With DFT-PBEsol, we obtain for Fe2Co2Al3Si (P4/mmm) (+2% uniaxial strain along [001]) an avg. transverse strain ε_T of -0.577 %.
With DFT (LDA), we obtain for ScBaTe2F (P4/mmm) a formation energy from the elements of -2.2 eV per atom.
Calculations on Fe3CdN4 (Pc) with DFT-PBEsol yield a volumetric mass density of 6.710 g/cc, an average nearest-neighbor distance ⟨d_NN⟩ of 1.839 Å, a unit-cell parameter a of 5.440 Å, a cell parameter along the b axis of 6.212 Å and a lattice parameter c of 5.211 Å.
With rev-vdW-DF2, we obtain for GaInTeS (R3m) (Cm chemical order, 100% hetero-pairs) a formation energy from the elements of -0.4 eV per atom.
With DFT-PBEsol, we obtain for Bi3PtNi (P2_1/m) an electronic density of states near the Fermi level (within about 0.2 eV) of 0.512 states/eV per atom.
With rev-vdW-DF2, we obtain for OsF6 (P-31m) a net spin moment of 0.3 Bohr magnetons per atom.
Calculations on orthorhombic cadmium diphosphide (ε_biax = -1% in the (100) plane) with optB88-vdW yield a computed E_g of 1.5 eV. Measurements on unstrained CdP2 (phase not stated) find a band gap of 2.02 eV.
Calculations on RuHfTa6 (Pmmm) with DFT-r2SCAN yield a volumetric mass density of 15.92 g/cc and an average nearest-neighbor distance ⟨d_NN⟩ of 2.819 Å.
Calculations on Co2UP2 (P4/nmm) with HISS yield a computed E_g of 0.0 eV.
Calculations on infinite-layer NiLaO2 (+0.8% [001] uniaxial strain) with DFT-r2SCAN yield a net spin moment of 0.2 Bohr magnetons per atom.
With r2SCAN+D4, we obtain for CH6F6N3As (R-3m) a conduction-band effective mass of 0.99 m_0.
Calculations on Nb2TiCaO8 (I-4m2) (at the lattice parameters of CaZrNb2O8) with DFT-HSE06 yield a computed min. direct gap of 3.181 eV and a median ħω of optical transitions of 8.129 eV.
With MACE-MPA-0 (machine-learned potential), we obtain for Ba4N2BrI (R-3m) a formation energy from the elements of -1.2 eV per atom.
With PET-OMAD-S (machine-learned potential), we obtain for AgCuTi (P6/mmm) a formation energy from the elements of 0.0 eV per atom.
With DFT-PBEsol, we obtain for Al8AgNi6Co (Cmmm) a net spin moment of 0.0 Bohr magnetons per atom.
Calculations on ZnCd2Sc (Fm-3m) (at the lattice parameters of ScAu2Zn) with DFT-PBEsol yield a computed E_g of 0.0 eV.